According to PBEsol, In2Ga2Sb3As (P4mm) (remark: doubtful: the cell and its end members may not have kept one structure) has an energy of mixing from InGaSb2 and InGaAs2 in the P4/nmm structure of 20.71 meV/atom.